Computed values

formula, symmetry, functional, result, experiment
triclinic UWO6, No. 2, HSE06, "calculated smallest direct band-gap energy Eg,dir 3.41 eV", -
hexagonal WO3, No. 185, HSE06, "calculated smallest direct band-gap energy Eg,dir 3.23 eV", "WO3 (P21/c): smallest direct gap = 3.5 eV (direct optical gap, photoelectrochemical)"
orthorhombic CuAuI2, No. 67, HSE06, "calculated smallest direct band-gap energy Eg,dir 2.57 eV", -
trigonal Na2TiCl6, No. 162, HSE06, "calculated smallest direct band-gap energy Eg,dir 3.38 eV", -
tetragonal TlCuSiTe4, No. 82, HSE06, "calculated smallest direct band-gap energy Eg,dir 0.79 eV", -
orthorhombic Ca2CdF6, No. 71, HSE06, "calculated smallest direct band-gap energy Eg,dir 7.28 eV", -
trigonal TlGeIO6, No. 149, HSE06, "calculated smallest direct band-gap energy Eg,dir 3.23 eV", -
zincblende ZnO, -, HSE06, "calculated smallest direct band-gap energy Eg,dir 2.38 eV; density 5.66 g cm⁻³; E_hull (compound itself excluded from the hull) 11 meV/atom", "band gap = 3.27 eV (zinc blende); ZnO (phase not stated): density = 5.68 g/cm³ (single crystal, hexagonal, class 6mm)"